Simulation summary

adsorbate-free Mo (110) facet, Mo atom (bonded to 2 O and 2 Cl, and to 2 Mo of the surface) of intact adsorbed MoO2Cl2, at a coverage of 0.89/nm² by r2SCAN+rVV10 (remark: partly dissociated, with a bond stretched by over 18%; at best metastable, as a reacted form is lower) => smallest bonded Mo–O distance 1.93 Å, Mo-O bond length (max) 2.07 Å, smallest bonded Mo–Cl distance 2.71 Å, Mo-Cl bond length (max) 2.85 Å, shortest bond length Mo-Mo (to the surface) 2.39 Å, longest bond length Mo-Mo (to the surface) 2.50 Å